Computed values

| Formula | Space group | System | Theory | Result |
|---|---|---|---|---|
| In3AgAuPtY3 | P3, trigonal | neutral Ag-on-In antisite (Ag_{In}), 27-atom cell | r2SCAN | mean outward NN displacement Δr around the defect 0.009 Å; greatest distance moved by any host atom 0.087 Å |
| In2IrLa | Cmcm, orthorhombic | - | HSE06 | average DOS within approximately ±0.2 eV of the Fermi level 0.414 states/eV per atom |
| GaHf2C | P6_3/mmc, hexagonal | - | PBEsol | stiffness matrix element C33 263.8 GPa; stiffness matrix element C44 104.1 GPa; ν_VRH 0.208; longitudinal sound speed in the polycrystalline material 5.068 km/s; transverse sound velocity vt of the polycrystalline aggregate 3.078 km/s; ΘD (elastic) 402.6 K |
| Au4Ni | I4/m, tetragonal | (110) surface plane, 13.4 Å film | MACE-MPA-0 (machine-learned potential) | surface energy 1.00 J/m² |
| ZnMg2S2Se | Cmc2_1, orthorhombic | (110) surface plane, 18.0 Å film | vdW-DF-cx | computed minimum direct band gap 3.006 eV |
| ordered Hf0.5Ti0.5Te | P-62m, hexagonal | - | HSE06 | average DOS within approximately ±0.4 eV of the Fermi level 0.208 states/eV per atom; mixing energy relative to TiTe and HfTe in the P-6m2 structure 18.10 meV/atom |
| Co4IrNb | F-43m, cubic | - | LDA | average DOS within approximately ±0.4 eV of the Fermi level 1.501 states/eV per atom; electron spin polarization in an energy window around EF -42.65 %; maximum atom-resolved spin moment 1.187 μB |
| Y2CuAl3 | Cm | (010) surface, 8.9 Å film | PBEsol | surface energy 1.47 J/m² |